DFT results

We ran RPBE on Ga solute at the Σ3 (112)[1-10] STGB in fcc Cu (one impurity atom per 0.63 nm²) (remark: the same calculation in r2SCAN missed its lab check) and found that its solute binding energy at the most stable site relative to a substitutional site in bulk Cu, negative if bound is -0.04 eV.